First-principles data

monoclinic WNiMg₂O₆ in P2₁/c was studied in r2SCAN+U, where its mean Bader effective charge QB of Mg equals 1.77 e, its mean Bader effective charge QB of Ni equals 1.37 e, its mean Bader effective charge QB of W equals 3.20 e and its mean Bader effective charge QB of O equals -1.35 e.
orthorhombic RhMnBi₂O₈ in Cmmm was studied in r²SCAN, where its mean Bader effective charge QB of Bi equals 2.46 e, its mean Bader effective charge QB of Mn equals 1.98 e, its mean Bader effective charge QB of Rh equals 1.51 e and its mean Bader effective charge QB of O equals -1.05 e.
Within r2SCAN+rVV10, monoclinic TaBaTlSe₄ in P2₁/m is found to have a mean Bader effective charge QB of Tl of 0.64 e, a mean Bader effective charge QB of Ba of 1.47 e, a mean Bader effective charge QB of Ta of 1.79 e and a mean Bader effective charge QB of Se of -0.97 e.
rhombohedral NpSc₃K₃Te₈ in R3̄m was studied in r2SCAN+rVV10, where its mean Bader effective charge QB of K equals 0.79 e, its mean Bader effective charge QB of Sc equals 1.72 e, its mean Bader effective charge QB of Np equals 1.70 e and its mean Bader effective charge QB of Te equals -1.15 e.